Compound  Functional  Remark  Result
aluminum-doped 4H-SiC with a doping concentration of 10^17.7 cm⁻³, annealed at 1250 °C after growth at 2200 °C, an anion share of 1 and a hydrogen pressure of 10^−3 bar  Ours   (r2SCAN)  hydrogen from H2 or its compound with the anion, whichever gives it the lower chemical potential  log10 of the hole concentration in cm⁻³ 17.24; log₁₀(solubility/cm⁻³) 20.65; supersaturation (μ − μ_sat) -2.14 eV
GaP doped to 10^19.2 cm⁻³ with carbon and heat-treated at 375 °C following growth at 1000 °C in 10^−1.5 bar of hydrogen with the anion chemical potential a fraction 0 of the way from the anion-poor to the anion-rich limit  VASP (PBEsol)  -  log10 of the hole concentration in cm⁻³ 19.20; acceptor level above the valence band maximum 0.0392 eV; supersaturation (μ − μ_sat) 0.823 eV
GaAs:Zn ([Zn] = 10^17.05 cm⁻³, growth temperature 800 °C, anion share 0.15)  VASP (PBEsol)  -  log10 of the hole concentration in cm⁻³ 17.15; log10 of the compensating charge concentration in cm⁻³ 12.13; log₁₀(solubility/cm⁻³) 20.26; supersaturation (μ − μ_sat) -1.05 eV
MoSe₂:Nb ([Nb] = 10^20.7 cm⁻³, growth temperature 1100 °C, anion share 0.72)  HSE06 defect energies in mass action  -  log10 of the hole concentration in cm⁻³ 20.70; log₁₀(solubility/cm⁻³) 20.94; supersaturation (μ − μ_sat) -0.164 eV
ZnTe, doped with 10^19 cm⁻³ P, grown at 900 °C with anion share 0.35  Ours   (r2SCAN)  -  log10 of the hole concentration in cm⁻³ 19.00; acceptor level above the valence band maximum 0.0447 eV; log10 of the compensating charge concentration in cm⁻³ 12.51; supersaturation (μ − μ_sat) -0.594 eV
WSe₂:Nb ([Nb] = 10^17.6 cm⁻³, growth temperature 1100 °C, anion share 0.6)  VASP (PBEsol)  -  log10 of the hole concentration in cm⁻³ 17.45; acceptor level above the valence band maximum 0.0789 eV; log₁₀(solubility/cm⁻³) 21.23; supersaturation (μ − μ_sat) -1.59 eV
Ge_(1−x)Si_x (x = 10%) doped with 10^20.22 cm⁻³ Ga and grown at 900 °C  Ours   (r2SCAN)  -  log10 of the hole concentration in cm⁻³ 20.22; log₁₀(solubility/cm⁻³) 20.92; supersaturation (μ − μ_sat) -0.540 eV
crystal of germanium grown at 800 °C with gallium impurities at a density of 10^19.75 cm⁻³  HSE (25% exact exchange in Si, 33% in Ge) defect energies with mass action  -  log10 of the hole concentration in cm⁻³ 19.75; supersaturation (μ − μ_sat) -0.554 eV
SnSe:Na ([Na] = 10^19.4 cm⁻³, growth temperature 400 °C, anion share 1)  VASP (PBEsol with hybrid band edges)  -  log10 of the hole concentration in cm⁻³ 19.40; log10 of the compensating charge concentration in cm⁻³ 13.96; log₁₀(solubility/cm⁻³) 19.78; supersaturation (μ − μ_sat) -0.115 eV
diamond (C) synthesized at 1700 °C with boron doping at a level of 10^18.45 cm⁻³  VASP (PBEsol)  -  log10 of the hole concentration in cm⁻³ 17.14; log₁₀(solubility/cm⁻³) 20.32; supersaturation (μ − μ_sat) -1.50 eV
WS2, doped with 10^20.7 cm⁻³ Nb, grown at 1050 °C with anion share 0.87  VASP (PBEsol with hybrid band edges)  -  log10 of the hole concentration in cm⁻³ 20.70; supersaturation (μ − μ_sat) 0.135 eV
CdTe:As ([As] = 10^15.8 cm⁻³, growth temperature 1000 °C, anion share 0.3)  VASP (PBEsol with hybrid band edges)  -  log10 of the hole concentration in cm⁻³ 16.89; log10 of the compensating charge concentration in cm⁻³ 16.28; supersaturation (μ − μ_sat) -1.20 eV
SnS with 10% SnSe, doped with 10^20.05 cm⁻³ Na, grown at 300 °C with anion share 0.85  VASP (PBEsol with hybrid band edges)  -  log10 of the hole concentration in cm⁻³ 20.05; log10 of the compensating charge concentration in cm⁻³ 15.59; log₁₀(solubility/cm⁻³) 19.60; supersaturation (μ − μ_sat) 0.132 eV
zinc-doped GaSb with a dopant concentration of 10^20.02 cm⁻³, annealed at 400 °C after growth at 700 °C, an anion share of 0.95 and a hydrogen partial pressure of 10^−1 bar  VASP (PBEsol with hybrid band edges)  -  log10 of the hole concentration in cm⁻³ 20.02; acceptor level above the valence band maximum 0.0107 eV; supersaturation (μ − μ_sat) -0.288 eV
BAs with 10% BP, doped with 10^18.75 cm⁻³ Be, grown at 900 °C with anion share 0.25 and 10^−3 bar of hydrogen, annealed at 575 °C  VASP (PBEsol with hybrid band edges)  -  log10 of the hole concentration in cm⁻³ 18.75; supersaturation (μ − μ_sat) -0.191 eV
SnS with 50% SnSe, doped with 10^18.6 cm⁻³ Tl, grown at 700 °C with anion share 1  VASP (PBEsol with hybrid band edges)  -  log10 of the hole concentration in cm⁻³ 19.82; acceptor level above the valence band maximum 0.00151 eV; log10 of the compensating charge concentration in cm⁻³ 15.15; log₁₀(solubility/cm⁻³) 20.70; supersaturation (μ − μ_sat) -0.679 eV
beryllium-doped GaAs with a dopant concentration of 10^20.6 cm⁻³, annealed at 400 °C after growth at 700 °C, an anion share of 0.38 and a hydrogen partial pressure of 10^−1 bar  VASP (PBEsol)  -  log10 of the hole concentration in cm⁻³ 20.60; supersaturation (μ − μ_sat) 0.0793 eV
900 °C-annealed BAs with a BP content of 15% and beryllium doping of 10^18.65 cm⁻³ (growth conditions: 900 °C, anion share 0.5, 10^−2 bar hydrogen)  VASP (PBEsol with hybrid band edges)  -  log10 of the hole concentration in cm⁻³ 18.54; acceptor level above the valence band maximum 0.0522 eV; log₁₀(solubility/cm⁻³) 19.09; supersaturation (μ − μ_sat) -0.211 eV
BAs:Ge ([Ge] = 10^19.6 cm⁻³, growth temperature 900 °C, anion share 0.35)  VASP (PBEsol with hybrid band edges)  -  log10 of the hole concentration in cm⁻³ 19.51; log₁₀(solubility/cm⁻³) 18.18; supersaturation (μ − μ_sat) 0.643 eV
GaSe, doped with 10^18.5 cm⁻³ Zn, grown at 900 °C with anion share 0.85  HSE06 defect energies in mass action  -  log10 of the hole concentration in cm⁻³ 16.58; log10 of the compensating charge concentration in cm⁻³ 16.36; log₁₀(solubility/cm⁻³) 18.03; supersaturation (μ − μ_sat) 0.178 eV
crystal of silicon grown at 900 °C with gallium impurities at a density of 10^18.7 cm⁻³  VASP (PBEsol)  -  log10 of the hole concentration in cm⁻³ 18.70; log₁₀(solubility/cm⁻³) 19.88; supersaturation (μ − μ_sat) -0.310 eV
SnS, doped with 10^20.22 cm⁻³ Li, grown at 700 °C with anion share 1  VASP (PBEsol with hybrid band edges)  -  log10 of the hole concentration in cm⁻³ 20.24; log10 of the compensating charge concentration in cm⁻³ 16.94
beryllium-doped GaSb with a dopant concentration of 10^19.75 cm⁻³, annealed at 550 °C after growth at 700 °C, an anion share of 0.95 and a hydrogen partial pressure of 10^−0.5 bar  VASP (PBEsol with hybrid band edges)  -  log10 of the hole concentration in cm⁻³ 19.75; log10 of the compensating charge concentration in cm⁻³ 16.99; log₁₀(solubility/cm⁻³) 20.11; supersaturation (μ − μ_sat) -0.182 eV
MoS₂:Nb ([Nb] = 10^20.6 cm⁻³, growth temperature 900 °C, anion share 0.8)  VASP (PBEsol)  -  log10 of the hole concentration in cm⁻³ 20.60; acceptor level above the valence band maximum 0.0980 eV; supersaturation (μ − μ_sat) -0.169 eV